Compound & Symmetry & System & Functional & Remark & Result \\
\hline
trigonal ordered YCuGe0.5Sn0.5 & P3m1, no. 156 & (11-20) facet, 4.4 Å film & HISS & - & ionisation energy 3.60 eV \\
HfTiSe4 & Imma & (110) surface, 12.9 Å film & vdW-DF-cx & - & E_vac − E_CBM 5.29 eV \\
cubic YMnCo4 & F-43m, no. 216 & rhenium-for-manganese substitution (Re_Mn), 1 in 4 & DFT-PBEsol & - & DOS within ~0.4 eV of EF 1.218 states/eV per atom; spin polarization near the Fermi level -43.84 %; largest on-site spin moment 3.654 Bohr magnetons \\
Hf3Ti4C2N5 & R3m & O substituting for N (site 2 of 5), 20% O & TM & doubtful: the average over energy may be far from the value at the Fermi level itself, and can even change the other way & DOS within ~0.4 eV of EF 0.361 states/eV per atom \\